Calculated properties

According to r2SCAN meta-GGA, boron displaced off-center from the tungsten lattice site in tungsten disilicide in I4/mmm, tetragonal (remark: not checked against measurements; only metastable, as the same atoms are lower as a pair) has a defect formation energy relative to the lowest-energy B site at the Si-rich limit where a native defect becomes spontaneous of 0.47 eV.
According to r2SCAN meta-GGA, B incorporated on the Si sublattice in molybdenum disilicide in I4/mmm, tetragonal (remark: not checked against measurements) has a defect formation energy relative to the lowest-energy B site at the Si-rich limit where a native defect becomes spontaneous of 1.51 eV.